{"compound": "the gas-phase dissociative electron attachment e⁻ + V(OH) → V⁻ + OH", "method": "ωB97M-V//ωB97X-D3(BJ)", "remark": "not checked against measurements", "thermochemical threshold energy at 0 K [eV]": 3.84}
{"compound": "aqueous-phase [NbO(NO3)(OH)2(H2O)2]", "system": "octahedral, singlet, ligand bound by 1 O; ligand, in any protonation state: nitrate", "method": "ωB97M-V/SMD//B3LYP-D4 with 12 explicit outer waters", "total intrinsic atomic orbital charge on the outer waters [e]": 0.29}